| Crystal | Case | Functional | Remark | q(E_F = E_VBM), 4H-SiC [e] | Defect charge state with the Fermi level at the conduction band edge of 4H-SiC [e] |
|---|---|---|---|---|---|
| C_Si near the interface of SiO2 with the polar (0001) and (000-1) faces of 4H-SiC | 0.8 Å into the 4H-SiC from interface 1, the Si face, (0001), of 4H-SiC against SiO2 | HSE06 | one site in one model; shallow levels aren't counted; includes a wider rearrangement of the stack | 2 | -2 |